When an O atom (neighbours Ga at 1.82 Å (which has 4 O), Ga at 1.89 Å (4 O), Ga at 2.23 Å (5 O); 3.09 Å from the defect) at an O vacancy holding one H (charge -1; as H on metal; the missing O was bonded to 1 In and 2 Zn; nearest metals Zn at 1.7 Å, Zn at 1.9 Å, In at 2.3 Å, Ga at 3.3 Å and Ga at 3.7 Å) in amorphous In-Ga-Zn oxide (In:Ga:Zn = 1:2:1) is calculated with LAK on r2SCAN geometries (remark: such values missed their lab check; a learned potential made the glass; metals trap two of the electrons, and in HSE06 such forms are almost never as stable as charge +1), the electric quadrupole coupling constant C_Q of the O-17 nucleus is 3.98 MHz and the electric field gradient asymmetry parameter is 0.72.
We ran r²SCAN on a Ga atom (bonded to 4 O; 3.78 Å from the defect) at an O vacancy (charge +2; the missing O was bonded to 2 Ga; nearest metals Ga at 2.5 Å, Ga at 2.9 Å, Ga at 3.2 Å, Ga at 3.4 Å and Ga at 3.6 Å) in amorphous Ga₂O₃ (remark: not checked against measurements; a learned potential made the glass; includes a lasting rearrangement of the glass; without the cell's charged background, about 0.2 eV higher per unit of positive charge; with the core hole its sign may differ) and found that its initial-state Ga 1s core-level binding energy shift relative to the Ga average in the defect-free film is -0.38 eV and its initial-state gallium 1s core-electron binding energy minus that of the same atom without the defect is -0.07 eV.